Simulation summary

* amorphous HfAl2O5, reaction Al-O + H2O → Al-OH + H-O of one molecule with one Al-O bond, at one 1.75 Å bond picked as typical, with the attacked Al bonded to 4 O, and the leaving O to 1 Al and 2 Hf at angles of 96° and 126° to the bond, in the product: r2SCAN+rVV10 (remark: a learned potential made the glass; other bonds change too; the attacked bond doesn't fully break) Al···O separation of the attacked centre and the leaving atom 1.81 Å, separation between the Al under attack and the incoming molecule's O 2.03 Å, distance between the O of the molecule and the transferred H 2.73 Å, O(leaving)–H(transferred) distance 1.00 Å